crystal	space group	functional	remark	ΔH$_{mix}$ relative to Pt$_{3}$AgO$_{6}$ (Cmmm) and Pd$_{3}$AgO$_{6}$ (Cmmm) [meV/atom]
Pd2PtAgO6	Cmmm	OFR2	doubtful: it includes the strain energy of another functional's geometry	4.351